| Crystal | Method | Remark | Result |
|---|---|---|---|
| I4/mmm MoSi2(001) on I4/m XeIF7(001) | r²SCAN+rVV10 with HSE06 band edges | this method failed a lab check: a barrier's change between two metals on one substrate | n-type barrier height 1.66 eV; p-type barrier height 3.03 eV |
| amorphous Al2O3 on InGaP2 | r²SCAN with hybrid band edges | a learned potential made the glass; this method failed its lab check | conduction band offset (CBO, Al2O3 relative to InGaP2) 2.255 eV; valence band offset (VBO, hole barrier) 3.254 eV |
| GaAs(001)/GdSi interface | r²SCAN with HSE06 band edges | this method failed a lab check: a barrier's change between two contacts on one III–V crystal; this method failed a lab check: a barrier's change between two nitrides or other such compounds on Si or Ge; 4f levels left out | n-type barrier height 0.46 eV; p-type barrier height 0.77 eV |
| monolayer Sb2Te3 on Rh(110) | r²SCAN+rVV10 with HSE06 band edges | the sheet didn't stay whole; this method failed a lab check: a barrier's change between two contacts, against spectra | n-type barrier height -0.132 eV; p-type barrier height 0.866 eV |